First-principles data

Within r2SCAN+rVV10, orthorhombic ClF10Sb in Pbcm is found to have a volume of 14.2 Å³/atom.